{"compound": "AlHfV", "space_group": "No. 129", "system": "at the lattice parameters of HfVGa", "method": "DFT-r2SCAN", "near-Fermi-level density of states (DOS, window half-width ≈ 0.2 eV) [states/eV per atom]": 0.826, "isotropically averaged Drude plasma energy [eV]": 4.399, "ω_p (basal plane) [eV]": 4.781, "free-carrier plasma energy in the c direction [eV]": 3.512, "ρ × λ (directional average) [10⁻¹⁶ Ω m²]": 10.15, "basal-plane ρλ [10⁻¹⁶ Ω m²]": 8.461}